Simulation summary

- beta-Ga2O3 (C2/m), Li on Ga's site, in its lowest form at each charge: DD-r2SCAN (remark: its two charges lie on unlike sites or axes; not checked against measurements) E(-1/-2) - E_VBM 2.43 eV, pressure dependence of the (-1/-2) level above E_V, d(E_T − E_V)/dP 11 meV/GPa, pressure derivative of the (-1/-2) level depth below the conduction-band minimum 34 meV/GPa
- AlN(0001) with 4.0 × 10¹⁴ HF/cm² adsorbed on an initial termination of 75% Al–NH2 and 25% Al–NH3, in-plane supercell area: 1.00 nm2: HSE06//r2SCAN+rVV10 (remark: the polar slab has an unscreened field) valence-band maximum (VBM) of the upper half-slab on the absolute vacuum scale -5.93 eV
- amorphous gallium zinc oxide with an atomic Ga:Zn ratio of 1:1, O vacancy holding one H (charge 0; as H on metal; the missing O was bonded to 2 Ga and 2 Zn; nearest metals Ga at 1.8 Å, Ga at 1.8 Å, Zn at 2.3 Å, Zn at 2.3 Å and Zn at 3.5 Å): LAK on r2SCAN geometries (remark: not checked against measurements; a learned potential made the glass; this form is never the stable one in HSE06) rms EPR linewidth ΔB_rms (whole pattern, In, Ga and H hyperfine structure) 123.2 mT, standard deviation σ of the entire In, Ga and H hyperfine pattern in ESR after removing the nucleus with the largest contribution 2.6 mT, participation ratio P of the spin distribution (~160-atom cell, whole cell = 1) 0.029
- the second transition state in the aqueous cleavage of the Si-O bond of SiF2-O in the ring SiF2O(SiH2O) (a cluster model of strained SiO2) by HF2⁻, 3 further explicit waters, etchant at 1 mol/L, associative path; at this point: 2 H transfers: B3LYP-D4/C-PCM Si–O distance to the leaving group 1.799 Å, unsigned wavenumber of the imaginary mode 484 1/cm
- bare NiAl(110) following oxygen adsorption, 1.1 × 10¹⁴ cm⁻² O added, removal of one surface atom as Ni(g), in-plane supercell area: 0.92 nm2: RPBE//r2SCAN+rVV10 (remark: not checked against measurements; an upper bound) energy of removal at the most favourable site found, using surface ligands where any are needed 4.66 eV
- YPtAs (P63/mmc, #194), r2SCAN-optimized geometry: LAK mean Fermi velocity v_F 5.76 ×10⁵ m/s
- amorphous Si3N4 functionalized with fluorine at 4.3 atoms/nm² and NH at 4.3 groups/nm², aniline adsorbed, 1.16 nm² periodic slab model: transition-state theory on r2SCAN+rVV10 (remark: not checked against measurements; one patch of a glass that a learned potential made; the slab has a lower form) Arrhenius activation energy for molecular desorption (250 °C) 0.78 eV, log10 of the frequency factor for molecular desorption in s⁻¹ at 250 °C 18.4, log10 of the rate coefficient for molecular desorption in s⁻¹ at 150 °C 9.0, log10 of the rate coefficient for molecular desorption in s⁻¹ at 250 °C 10.8, log10 of the rate coefficient for molecular desorption in s⁻¹ at 350 °C 12.0, log10 of the rate coefficient for molecular desorption in s⁻¹ at 450 °C 12.9
- amorphous In-Ga-Zn-O (In:Ga:Zn = 3:1:2), In atom (bonded to 5 O; to 6 O without the defect; 2.48 Å from the defect) at an O vacancy (charge +2; the missing O was bonded to 3 In and 1 Zn; nearest metals In at 2.4 Å, In at 2.5 Å, In at 2.6 Å, Zn at 2.8 Å and In at 3.5 Å): LAK on r2SCAN geometries (remark: such values missed their lab check, which had only other elements; a learned potential made the glass) quadrupole coupling constant C_Q of ¹¹⁵In -131 MHz
- cuprite (dicopper oxide), N-on-O substitution (NO), charge -1, atom: O with 4 Cu at 1.83 to 1.87 Å, 3.7 Å from the defect: r²SCAN QTAIM atomic charge of O in the ground state -1.11 e, O Bader charge variation ΔQ with respect to the perfect lattice -0.01 e
- polar orthorhombic (Pca21) HfO2 with Si on 6.25% of the cation sites, zero stress, one Hf30Si2O64 special quasirandom structure (SQS): r2SCAN+rVV10 average volume per cation 32.97 Å3, average polar anion displacement relative to the fluorite structure 0.221 Å
- the gas-phase dissociative electron attachment e⁻ + BMe(NEt2) → B(NEt2) + CH3⁻: PBE0-D3(BJ)//ωB97X-D3(BJ) (remark: not checked against measurements) thermodynamic threshold energy at 0 K 3.21 eV
- bare TiN(100), RuO4 adsorbed on a full inhibitor layer of pyrrole (bound by pyrrole → C4H4N* + ½ H2; 3.9 per nm²), 1.78 nm² cell: rev-vdW-DF2//r2SCAN+rVV10 (remark: not checked against measurements; the inhibitors move aside, over an unknown barrier) adsorption energy of the intact molecule, negative when bound -4.41 eV
- aqueous cleavage of the P-O bond of PO(OH)2-OPO(OH)2 (a cluster model of phosphosilicate glass) by HF with H3O⁺, 1 M pre-complexed etchant, +3 explicit H2O, associative route: B3LYP-D4/C-PCM (remark: this method missed its lab check) free energy rise between the two structures that determine the ωB97M-V barrier (25 °C) 103.7 kJ mol⁻¹
- bare Cu(111), reaction [C5H7O2]* + Hf(MeCp)2Me(OMe) → Me* + [C5H7O2]Hf(MeCp)2(OMe)* (Hf(MeCp)2Me(OMe) = methoxo(methyl)bis(methylcyclopentadienyl)hafnium) at a full inhibitor layer of acetylacetone (enol) (bound by Hacac → C5H7O2* + ½ H2; 2.7 per nm²), 1.48 nm² cell, gas at 10 Pa: transition-state theory on rev-vdW-DF2//r2SCAN+rVV10 (remark: not checked against measurements; from a constrained structure, not a true saddle; the true top may be higher; with estimated vibrations) Arrhenius activation energy at 250 °C, relative to the adsorbed state 1.01 eV, lg(k/s⁻¹) for the reaction starting from the adsorbed state, 250 °C 1.8, log10 of the reactive sticking coefficient at 250 °C -12.9
- CHF3 on the chlorinated rutile TiO2(110) surface carrying 2.6 terminal and 2.6 bridging Cl atoms per nm², non-dissociative adsorption, θ = 0.87 nm⁻²: r2SCAN+rVV10 shortest F-Ti bond length between adsorbate and surface 2.36 Å, largest change in C-F bond length on adsorption 0.043 Å, largest change in C-H bond length on adsorption -0.002 Å
- the gas-phase reaction Hf(NEt2)4 → Hf(NEt2)3 + NEt2: ωB97M(2)//PBE0-D3(BJ) (remark: not checked against measurements) bond-breaking enthalpy at 298 K 397.2 kJ mol⁻¹
- *N2H4 + *O → *NH2NH + *OH on Ru(0001): rev-vdW-DF2 (remark: not checked against measurements) ΔE_rxn (species adsorbed separately) -0.01 eV
- pristine Mo(110), ordered monolayer of the carboxylic acid C7H6O2 (R-COOH → RCOO* + ½ H2, R = phenyl), 2-molecule cell, 4.77 molecules/nm²: BEEF-vdW on rev-vdW-DF2 geometries (remark: not checked against measurements) substrate workfunction (WF) before SAM deposition 4.80 eV
- (101)-oriented α-cristobalite SiO2 with a single-silanol surface concentration of 4.9 × 10¹⁴ cm⁻², O atom (in H3O3Si; bonded to O and Si) of the adsorbed product of the step O-SiH3* + O3 → O-SiH2(OOOH)* (earlier: SiH3(NiPr2) binds at O-H and loses NiPr2 as HNiPr2), adsorption density 0.61 nm⁻²: PBEsol ΔSCF on r2SCAN+rVV10 geometries (remark: its lab check passed, but had no case like this; the product may have lower forms) O 1s core-level binding energy (CLBE, from the surface's pre-adsorption vacuum level, aligned to one measured peak) 538.81 eV, XPS chemical shift of O 1s from the substrate component 0.87 eV
- process e⁻ + FeCl(CO)3 → FeCl(CO)2⁻ + CO (DEA, gas phase): PBE0-D3(BJ)//ωB97X-D3(BJ) (remark: not checked against measurements; the double hybrid and the other functionals disagree; a ground state's spin is unsure) thermodynamic threshold energy at 0 K -1.32 eV
- cobalt disilicide (Fm-3m, #225), Sn-on-Co substitution (SnCo): PBEsol + defect scattering theory (remark: not checked against measurements) residual resistivity per atomic percent in the dilute limit 4.77 μΩ cm per at.%
- WC (P-6m2), free-standing 0.71 nm thick (0001) film, 5 atomic layers, both faces W-terminated, 300 K, current along [1-100]: PBEsol + non-self-consistent spin-orbit coupling on rescaled r2SCAN geometries (remark: not checked against measurements) ballistic conductance per unit width for a Fermi level shift of -0.2 eV 5.85 G₀/nm, ballistic conductance per unit width for a Fermi level shift of -0.1 eV 6.05 G₀/nm, ballistic conductance per unit width for a Fermi level shift of +0.1 eV 5.88 G₀/nm, ballistic conductance per unit width for a Fermi level shift of +0.2 eV 5.38 G₀/nm
- hydroxylated m-ZrO2(-111) surface (4.5 bridging OH/nm²), MoO2Cl2 adsorbed on a full inhibitor layer of butanal (bound by butanal + H* → C4H9O*; 3.0 per nm²), 1.33 nm² periodic slab model: ωB97M-V//r2SCAN+rVV10 (remark: not checked against measurements; it binds more strongly between the inhibitors) adsorption energy of the intact molecule, negative when bound -1.42 eV
- Ir (Fm-3m), free-standing 1.11 nm thick (111) film, 5 atomic layers: PBEsol on rescaled r2SCAN geometries N(E_F) 1.12 states/(eV atom)